When MnNi14Zn (Amm2) is calculated with r2SCAN meta-GGA, the electrons per atom (filled shells, Mn 3d) is 5.7, the band centre from the Fermi level (filled shells, Mn 3d) is -2.85 eV, the electrons per atom (filled shells, Ni 3d) is 8.8, the band centre from the Fermi level (filled shells, Ni 3d) is -2.27 eV, the electrons per atom (filled shells, Zn 3d) is 9.9 and the band centre from the Fermi level (filled shells, Zn 3d) is -7.61 eV.
We ran r2SCAN meta-GGA on As1 Ca1 Ni2 Si1 (I4mm, #107) and found that its electrons per atom (filled shells, Ni 3d) is 8.9, its band centre from the Fermi level (filled shells, Ni 3d) is -2.17 eV, its electrons per atom (filled shells, Si 3p) is 3.2, its band centre from the Fermi level (filled shells, Si 3p) is -3.66 eV, its electrons per atom (filled shells, As 4s) is 1.7 and its band centre from the Fermi level (filled shells, As 4s) is -11.99 eV.
When In1 Mn1 Pt2 (Pmmn, #59) is calculated with r2SCAN meta-GGA, the electrons per atom (filled shells, In 5p) is 2.4 and the band centre from the Fermi level (filled shells, In 5p) is -4.29 eV.
We ran r2SCAN meta-GGA on Y10Ga3As3 (P-62m) and found that its electrons per atom (filled shells, Y 4d) is 2.0, its band centre from the Fermi level (filled shells, Y 4d) is -1.79 eV, its electrons per atom (filled shells, Ga 4s) is 1.2, its band centre from the Fermi level (filled shells, Ga 4s) is -6.11 eV, its electrons per atom (filled shells, Ga 4p) is 2.6 and its band centre from the Fermi level (filled shells, Ga 4p) is -1.36 eV.
We ran r2SCAN meta-GGA on Al10 Ir2 Y1 (Cmcm, #63) and found that its electrons per atom (filled shells, Y 4d) is 2.3, its band centre from the Fermi level (filled shells, Y 4d) is -2.92 eV, its electrons per atom (filled shells, Ir 5d) is 8.2, its band centre from the Fermi level (filled shells, Ir 5d) is -4.17 eV, its electrons per atom (filled shells, Al 3p) is 2.2 and its band centre from the Fermi level (filled shells, Al 3p) is -4.64 eV.
We ran r2SCAN meta-GGA on Ca2MgWN4 (Pmn21) and found that its electrons per atom (filled shells, W 5d) is 3.5, its band centre from the valence band top (filled shells, W 5d) is -3.25 eV, its electrons per atom (filled shells, N 2p) is 4.5 and its band centre from the valence band top (filled shells, N 2p) is -1.85 eV.
When Ge1 Na1 O5 Ta1 (C2/c, #15) is calculated with r2SCAN meta-GGA, the electrons per atom (filled shells, Ge 4s) is 0.5, the band centre from the valence band top (filled shells, Ge 4s) is -6.95 eV, the electrons per atom (filled shells, Ge 4p) is 0.9, the band centre from the valence band top (filled shells, Ge 4p) is -3.89 eV, the electrons per atom (filled shells, Ta 5d) is 2.3 and the band centre from the valence band top (filled shells, Ta 5d) is -3.43 eV.
When Ba3 Ge2 Sn2 (Immm, #71) is calculated with r2SCAN meta-GGA, the electrons per atom (filled shells, Ge 4s) is 1.5, the band centre from the Fermi level (filled shells, Ge 4s) is -8.58 eV, the electrons per atom (filled shells, Ge 4p) is 3.2 and the band centre from the Fermi level (filled shells, Ge 4p) is -2.77 eV.
We ran r2SCAN+U on CaNp(PO4)2 (C2) and found that its electrons per atom (filled shells, O 2p) is 5.0 and its band centre from the valence band top (filled shells, O 2p) is -3.00 eV.
When B1 N4 Zr5 (I4/m, #87) is calculated with r2SCAN meta-GGA, the electrons per atom (filled shells, Zr 4d) is 2.5, the band centre from the Fermi level (filled shells, Zr 4d) is -3.95 eV, the electrons per atom (filled shells, B 2p) is 2.5, the band centre from the Fermi level (filled shells, B 2p) is -2.56 eV, the electrons per atom (filled shells, N 2p) is 4.1 and the band centre from the Fermi level (filled shells, N 2p) is -4.96 eV.
When Bi2 Eu1 Mg1 Rb2 (P4̄m2, #115) is calculated with r2SCAN+rVV10, the electrons per atom (filled shells, Rb 4p) is 6.0, the band centre from the valence band top (filled shells, Rb 4p) is -12.85 eV, the electrons per atom (filled shells, Eu 5d) is 1.7, the electrons per atom (filled shells, Eu 4f) is 6.9, the band centre from the valence band top (filled shells, Eu 4f) is -0.04 eV and the electrons per atom (filled shells, Bi 6s) is 1.7.
We ran r2SCAN meta-GGA on Ga1 Ge1 Li1 (P6₃mc, #186) and found that its electrons per atom (filled shells, Ge 4p) is 3.1 and its band centre from the Fermi level (filled shells, Ge 4p) is -3.83 eV.
We ran r2SCAN meta-GGA on Bi2 Ge1 Hf6 (P6̄2m, #189) and found that its electrons per atom (filled shells, Hf 5d) is 3.2, its band centre from the Fermi level (filled shells, Hf 5d) is -2.31 eV, its electrons per atom (filled shells, Ge 4s) is 1.2, its band centre from the Fermi level (filled shells, Ge 4s) is -10.04 eV, its electrons per atom (filled shells, Ge 4p) is 3.0 and its band centre from the Fermi level (filled shells, Ge 4p) is -3.92 eV.
When La4CuIn12 (Im-3m) is calculated with r2SCAN meta-GGA, the electrons per atom (filled shells, La 5d) is 2.4, the band centre from the Fermi level (filled shells, La 5d) is -2.20 eV, the electrons per atom (filled shells, La 4f) is 0.1, the band centre from the Fermi level (filled shells, La 4f) is -1.19 eV, the electrons per atom (filled shells, Cu 3d) is 9.7 and the band centre from the Fermi level (filled shells, Cu 3d) is -3.50 eV.
When double perovskite Sr₂DySbO₆ is calculated with r2SCAN meta-GGA, the electrons per atom (filled shells, Dy 5d) is 1.3, the band centre from the valence band top (filled shells, Dy 5d) is -2.16 eV, the electrons per atom (filled shells, Sb 5s) is 0.7, the band centre from the valence band top (filled shells, Sb 5s) is -7.00 eV, the electrons per atom (filled shells, Sb 5p) is 1.1 and the band centre from the valence band top (filled shells, Sb 5p) is -3.81 eV.
When Cr1 Ni2 Se4 (Imma, #74) is calculated with r2SCAN meta-GGA, the electrons per atom (filled shells, Ni 3d) is 8.6, the band centre from the Fermi level (filled shells, Ni 3d) is -2.30 eV, the electrons per atom (filled shells, Cr 3d) is 4.8, the band centre from the Fermi level (filled shells, Cr 3d) is -2.32 eV, the electrons per atom (filled shells, Se 4p) is 4.6 and the band centre from the Fermi level (filled shells, Se 4p) is -3.56 eV.
We ran r2SCAN+rVV10 on C₁₄H₃₂MgN₁₀O₁₆ (P1̄, #2) and found that its electrons per atom (filled shells, H 1s) is 0.5 and its band centre from the valence band top (filled shells, H 1s) is -6.82 eV.
We ran r2SCAN+rVV10 on Br6 Cd3 Hg3 Sb2 (P3̄m1, #164) and found that its electrons per atom (filled shells, Hg 5d) is 9.9, its band centre from the valence band top (filled shells, Hg 5d) is -5.88 eV, its electrons per atom (filled shells, Cd 4d) is 10, its band centre from the valence band top (filled shells, Cd 4d) is -7.97 eV, its electrons per atom (filled shells, Sb 5s) is 1.8 and its band centre from the valence band top (filled shells, Sb 5s) is -8.46 eV.
We ran r2SCAN+rVV10 on C₈H₈INO (P2₁/c, #14) and found that its electrons per atom (filled shells, N 2p) is 3.7, its band centre from the valence band top (filled shells, N 2p) is -6.04 eV, its electrons per atom (filled shells, I 5p) is 4.9 and its band centre from the valence band top (filled shells, I 5p) is -1.69 eV.
When SrRuRhB2 (I-4m2) is calculated with r2SCAN meta-GGA, the electrons per atom (filled shells, Ru 4d) is 7.4, the band centre from the Fermi level (filled shells, Ru 4d) is -2.86 eV, the electrons per atom (filled shells, Rh 4d) is 8.2, the band centre from the Fermi level (filled shells, Rh 4d) is -3.43 eV, the electrons per atom (filled shells, B 2p) is 2.4 and the band centre from the Fermi level (filled shells, B 2p) is -3.63 eV.
We ran r2SCAN+U on Tl2Ni3F8 (C2/m) and found that its electrons per atom (filled shells, Tl 6s) is 1.9, its band centre from the valence band top (filled shells, Tl 6s) is -2.10 eV, its electrons per atom (filled shells, Tl 6p) is 0.4, its band centre from the valence band top (filled shells, Tl 6p) is -3.03 eV, its electrons per atom (filled shells, Ni 3d) is 8.1 and its band centre from the valence band top (filled shells, Ni 3d) is -2.12 eV.
When LaPdCuSi2 (I-4m2) is calculated with r2SCAN meta-GGA, the electrons per atom (filled shells, La 5d) is 2.3, the band centre from the Fermi level (filled shells, La 5d) is -2.65 eV, the electrons per atom (filled shells, La 4f) is 0.2, the band centre from the Fermi level (filled shells, La 4f) is -2.15 eV, the electrons per atom (filled shells, Pd 4d) is 9.2 and the band centre from the Fermi level (filled shells, Pd 4d) is -3.75 eV.
We ran r2SCAN meta-GGA on Al2 Cu1 Ni3 Zr2 (P3m1, #156) and found that its electrons per atom (filled shells, Zr 4d) is 3.1, its band centre from the Fermi level (filled shells, Zr 4d) is -2.40 eV, its electrons per atom (filled shells, Ni 3d) is 8.8, its band centre from the Fermi level (filled shells, Ni 3d) is -2.15 eV, its electrons per atom (filled shells, Cu 3d) is 9.6 and its band centre from the Fermi level (filled shells, Cu 3d) is -3.69 eV.
We ran r2SCAN meta-GGA on La1 Sn6 Sr1 (P4/mmm, #123) and found that its electrons per atom (filled shells, Sn 5p) is 2.5 and its band centre from the Fermi level (filled shells, Sn 5p) is -2.69 eV.
We ran r2SCAN meta-GGA on K3 O10 S2 V1 (P2₁, #4) and found that its electrons per atom (filled shells, O 2p) is 4.9 and its band centre from the valence band top (filled shells, O 2p) is -2.41 eV.
When Rh1 Ti1 Zn2 (P2₁/m, #11) is calculated with r2SCAN meta-GGA, the electrons per atom (filled shells, Ti 3d) is 3.0, the band centre from the Fermi level (filled shells, Ti 3d) is -2.14 eV, the electrons per atom (filled shells, Rh 4d) is 8.5, the band centre from the Fermi level (filled shells, Rh 4d) is -3.08 eV, the electrons per atom (filled shells, Zn 3d) is 10 and the band centre from the Fermi level (filled shells, Zn 3d) is -7.58 eV.
When C1 Ga1 Hf3 (Cmcm, #63) is calculated with r2SCAN meta-GGA, the electrons per atom (filled shells, C 2p) is 3.3 and the band centre from the Fermi level (filled shells, C 2p) is -3.50 eV.
When Al2 Fe3 Ga1 (Pmmm, #47) is calculated with r2SCAN meta-GGA, the electrons per atom (filled shells, Fe 3d) is 6.9, the band centre from the Fermi level (filled shells, Fe 3d) is -2.40 eV, the electrons per atom (filled shells, Ga 4s) is 1.1, the band centre from the Fermi level (filled shells, Ga 4s) is -7.64 eV, the electrons per atom (filled shells, Ga 4p) is 2.5 and the band centre from the Fermi level (filled shells, Ga 4p) is -4.31 eV.
When Nb2 Ni2 Sn1 (P4₂/mnm, #136) is calculated with r2SCAN meta-GGA, the electrons per atom (filled shells, Nb 4d) is 4.4, the band centre from the Fermi level (filled shells, Nb 4d) is -2.72 eV, the electrons per atom (filled shells, Ni 3d) is 8.8, the band centre from the Fermi level (filled shells, Ni 3d) is -2.59 eV, the electrons per atom (filled shells, Sn 5s) is 1.3 and the band centre from the Fermi level (filled shells, Sn 5s) is -8.78 eV.
When Ru3 Sn5 Y2 (Ibam, #72) is calculated with r2SCAN meta-GGA, the electrons per atom (filled shells, Y 4d) is 2.0, the band centre from the Fermi level (filled shells, Y 4d) is -2.48 eV, the electrons per atom (filled shells, Ru 4d) is 7.6, the band centre from the Fermi level (filled shells, Ru 4d) is -2.17 eV, the electrons per atom (filled shells, Sn 5s) is 1.3 and the band centre from the Fermi level (filled shells, Sn 5s) is -7.96 eV.
We ran r2SCAN meta-GGA on Hf3 N1 Pt1 (Cmcm, #63) and found that its electrons per atom (filled shells, Hf 5d) is 2.8, its band centre from the Fermi level (filled shells, Hf 5d) is -2.77 eV, its electrons per atom (filled shells, Pt 5d) is 8.8, its band centre from the Fermi level (filled shells, Pt 5d) is -4.30 eV, its electrons per atom (filled shells, N 2p) is 4.1 and its band centre from the Fermi level (filled shells, N 2p) is -5.26 eV.
When C₁₈H₁₆IS₈ (P1̄, #2) is calculated with r2SCAN+rVV10, the electrons per atom (filled shells, C 2p) is 3.1, the electrons per atom (filled shells, H 1s) is 0.7, the band centre from the Fermi level (filled shells, H 1s) is -6.90 eV, the electrons per atom (filled shells, S 3p) is 3.9, the electrons per atom (filled shells, I 5p) is 5.7 and the band centre from the Fermi level (filled shells, I 5p) is -1.58 eV.